Calculated properties

TiCoNiSi2 (I-4m2); SevenNet-0 (machine-learned potential); ΔEf -0.7 eV atom⁻¹